Calculated properties

La8Ir3RhAu3 (R-3m) / MS0 / N(E) within ~0.4 eV of E_F 0.571 states/eV per atom
ScHfPd6 (P4/mmm, #123), Au dopant on a Pd site (next to 4 Hf and 8 Pd), 1 of 24 replaced / SG4 (remark: doubtful: the average over energy may be far from the value at the Fermi level itself, and can even change the other way) / N(E) within ~0.4 eV of E_F 0.258 states/eV per atom